Calculated properties

According to HSE06, aluminum fluoride (No. 1) has a theoretical band gap E<sub>g</sub> of 9.28 eV. Measurements on AlF3 (R-3c) find a band gap of 11.0 eV (approximate value). According to r2SCAN, RuNi<sub>2</sub>Ta (No. 123) has a maximum local magnetic moment of 0.28 Bohr magnetons, a μ_0M_s of 0.13 T, an unsigned degree of spin polarisation at E<sub>F</sub> of 56 % and an energy change from FM to the most stable non-FM ordering of 4 meV per magnetic atom. According to r2SCAN, Zr4Ti2In2C3Bi2 (P-3m1) has a ρ of 7.62 g/cm^3, an energy relative to the most stable decomposition products of 40 meV/atom, a cohesion energy of 5.66 eV per atom and an electronic DOS g(E<sub>F</sub>) of 0.38 per eV per atom. According to r2SCAN, NiThGe (No. 129) has a formation enthalpy of -0.69 eV per atom. At the r2SCAN level, beta1-Cu3Al (Fm-3m) shows a formation enthalpy of -0.18 eV per atom. Experimentally, Cu3Al (phase not stated) has a formation enthalpy of -16.8 kcal/mol (298 K). At the HSE06 level, Si<sub>5</sub>Se (No. 63) shows a theoretical band gap E<sub>g</sub> of 0.60 eV. At the r²SCANh level, Nb<sub>11</sub>Ti<sub>2</sub>B<sub>11</sub>O<sub>48</sub> (No. 5) shows a formation enthalpy of -2.81 eV per atom. According to r2SCAN, a neutral Ni vacancy defect in Pt<sub>13</sub>Ni<sub>3</sub> (No. 38) has a total magnetic moment change ΔM upon vacancy formation of -1.72 Bohr magnetons.